Calculated properties

## TiSnF6 (P1)
r2SCAN results
static permittivity: 22.2

## LiTbMgWN4 (No. 7)
r2SCAN results
static permittivity: 11.2